DFT results

Hf2TaRu (space group P4/mmm, #123), (110)-oriented surface, 11.3 Å film
functional: r2SCAN meta-GGA
vacuum work function: 4.27 eV